DFT results

Tl2Fe2Cl7 (space group Cm) by r2SCAN+U+rVV10 -> E_f -1.08 eV/atom
C10H4O2S2 (space group P21/c) by r2SCAN+rVV10 -> 44 component of the elastic stiffness tensor in Voigt notation 12.2 GPa, 55 component of the elastic stiffness tensor in Voigt notation 5.3 GPa, 66 component of the elastic stiffness tensor in Voigt notation 14.0 GPa, 15 component of the elastic stiffness tensor in Voigt notation 2.1 GPa, 25 component of the elastic stiffness tensor in Voigt notation -1.1 GPa, 35 component of the elastic stiffness tensor in Voigt notation 5.7 GPa
V5Ga4 (space group I4/mmm) by r2SCAN meta-GGA -> Fermi-level DOS projected onto V 3d orbitals (per eV per V atom) 0.47, Fermi-level DOS projected onto Ga 4s orbitals (per eV per Ga atom) 0.007, Fermi-level DOS projected onto Ga 4p orbitals (per eV per Ga atom) 0.055
Ti4VCo3 (space group Pmmm) by r2SCAN meta-GGA -> R at λ = 450 nm 55 %, R at λ = 550 nm 52 %, R at λ = 633 nm 51 %, R at λ = 650 nm 51 %
Ag3SiF7 (space group Cm) by r2SCAN shifted to the HSE06 gap -> refractive index extrapolated to infinite wavelength 1.65, high-frequency dielectric constant ε_∞ 2.72, refractive index at a wavelength of 589 nm 1.68, Δn(λ → ∞) 0.072, birefringence at a wavelength of 589 nm 0.086, Abbe no. 31
Sr3Au4In2Ga2 (space group P-3m1) by r2SCAN meta-GGA -> imaginary part of the interband dielectric function at 0.5 eV 48, imaginary part of the interband dielectric function at 0.75 eV 19, imaginary part of the interband dielectric function at 1 eV 16, imaginary part of the interband dielectric function at 1.25 eV 19, imaginary part of the interband dielectric function at 1.5 eV 20, imaginary part of the interband dielectric function at 2 eV 13
C28H28N2O4 (space group P-1) by HSE06 hybrid DFT -> calculated minimum direct band gap 3.40 eV, calculated E_g^SOC 3.38 eV
LaAgGaAl2 (space group Imm2) by r2SCAN meta-GGA -> n(La 5d) per atom summed over filled states 2.2, E_F-referenced center of mass of the occupied La 5d partial DOS -2.10 eV, n(La 4f) per atom summed over filled states 0.1, E_F-referenced center of mass of the occupied La 4f partial DOS -1.63 eV, n(Ag 4d) per atom summed over filled states 9.7, E_F-referenced center of mass of the occupied Ag 4d partial DOS -5.40 eV